We ran r²SCAN on Pd5MgTe (P4/mmm) and found that its ε_1 at 633 nm is -11 and its optical dielectric constant (imaginary part, 633 nm) is 20.
When GaAu5Ca6 (Immm) is calculated with r²SCAN, the ε_1 at 633 nm is -8.1 and the optical dielectric constant (imaginary part, 633 nm) is 3.5.
We ran r²SCAN on MgRhAl4 (Pmma) and found that its ε_1 at 633 nm is 3.1 and its optical dielectric constant (imaginary part, 633 nm) is 35.
We ran r²SCAN on PdY4SeS2 (P2/m) and found that its ε_1 at 633 nm is -0.12 and its optical dielectric constant (imaginary part, 633 nm) is 9.4.
We ran r2SCAN+rVV10 on La3NTeSe (P2_1/m) and found that its ε_1 at 633 nm is 2.9 and its optical dielectric constant (imaginary part, 633 nm) is 2.7.
When CuRu2Nb (P4/mmm) is calculated with r²SCAN, the ε_1 at 633 nm is 10 and the optical dielectric constant (imaginary part, 633 nm) is 41.
When Pt5Pd5Ti2 (C2/m) is calculated with r²SCAN, the ε_1 at 633 nm is -3.2 and the optical dielectric constant (imaginary part, 633 nm) is 38.
We ran r²SCAN on AlW3V2 (C2/m) and found that its ε_1 at 633 nm is 1.9 and its optical dielectric constant (imaginary part, 633 nm) is 28.
We ran r²SCAN on WCo7 (P-6m2) and found that its ε_1 at 633 nm is 1.2 and its optical dielectric constant (imaginary part, 633 nm) is 46.
When AuPtPdY (Pmmm) is calculated with r²SCAN, the ε_1 at 633 nm is 3.1 and the optical dielectric constant (imaginary part, 633 nm) is 30.
We ran r²SCAN on SnInPd4La2 (P-3m1) and found that its ε_1 at 633 nm is -3.5 and its optical dielectric constant (imaginary part, 633 nm) is 6.3.
When Ga3Ir2Mg (Cmmm) is calculated with r²SCAN, the ε_1 at 633 nm is -4.6 and the optical dielectric constant (imaginary part, 633 nm) is 5.2.
When Sr2Ge (distrontium germanide) (P6_3/mmc) is calculated with r²SCAN, the ε_1 at 633 nm is 11 and the optical dielectric constant (imaginary part, 633 nm) is 19.
We ran r²SCAN on Sr2MgGa4Sn3 (P-4m2) and found that its ε_1 at 633 nm is -3.7 and its optical dielectric constant (imaginary part, 633 nm) is 24.
When Mn2SmSi2 (I4/mmm) is calculated with r²SCAN, the ε_1 at 633 nm is 13 and the optical dielectric constant (imaginary part, 633 nm) is 17.
We ran r²SCAN on Au6ZrY2 (C2/m) and found that its ε_1 at 633 nm is 0.39 and its optical dielectric constant (imaginary part, 633 nm) is 18.
We ran r²SCAN on Sc4AlSnN2 (P-6m2) and found that its ε_1 at 633 nm is -0.02 and its optical dielectric constant (imaginary part, 633 nm) is 14.
When Al5Rh6Hf (Cmmm) is calculated with r²SCAN, the ε_1 at 633 nm is 2.8 and the optical dielectric constant (imaginary part, 633 nm) is 15.
When Zn4PdSc5 (P4/mmm) is calculated with r²SCAN, the ε_1 at 633 nm is -0.67 and the optical dielectric constant (imaginary part, 633 nm) is 14.
We ran r²SCAN on MnMgLaSi2 (I-4m2) and found that its ε_1 at 633 nm is 5.2 and its optical dielectric constant (imaginary part, 633 nm) is 18.
When LiLa2Pt4Ge3 (P-4m2) is calculated with r²SCAN, the ε_1 at 633 nm is -1.1 and the optical dielectric constant (imaginary part, 633 nm) is 13.
We ran r²SCAN on Zn2RuY2 (Immm) and found that its ε_1 at 633 nm is 0.49 and its optical dielectric constant (imaginary part, 633 nm) is 16.
We ran r²SCAN on CdPd6Ce (P4/mmm) and found that its ε_1 at 633 nm is 5.9 and its optical dielectric constant (imaginary part, 633 nm) is 22.
When Zr2Ni9Ga (P4/mmm) is calculated with r²SCAN, the ε_1 at 633 nm is -6.7 and the optical dielectric constant (imaginary part, 633 nm) is 36.
We ran r2SCAN+rVV10 on La4SbAs2Se (P2/m) and found that its ε_1 at 633 nm is 9.2 and its optical dielectric constant (imaginary part, 633 nm) is 6.6.
When Cu4RhNi (P4/mmm) is calculated with r²SCAN, the ε_1 at 633 nm is -11 and the optical dielectric constant (imaginary part, 633 nm) is 19.
When NaHg6F12 (R-3) is calculated with r²SCAN, the ε_1 at 633 nm is 1.4 and the optical dielectric constant (imaginary part, 633 nm) is 0.18.
We ran r²SCAN on TiHfCSe (P-3m1) and found that its ε_1 at 633 nm is 0.66 and its optical dielectric constant (imaginary part, 633 nm) is 13.
When Ca3Ni2Cu2Sb4 (P-3m1) is calculated with r²SCAN, the ε_1 at 633 nm is 4.9 and the optical dielectric constant (imaginary part, 633 nm) is 6.4.
When Ni2HfY (P4/mmm) is calculated with r²SCAN, the ε_1 at 633 nm is 0.28 and the optical dielectric constant (imaginary part, 633 nm) is 11.
When Sn4Ca3 (Immm) is calculated with r²SCAN, the ε_1 at 633 nm is 9.8 and the optical dielectric constant (imaginary part, 633 nm) is 15.
We ran r2SCAN+rVV10 on Cu2LaBaSb2 (P-3m1) and found that its ε_1 at 633 nm is 6.5 and its optical dielectric constant (imaginary part, 633 nm) is 23.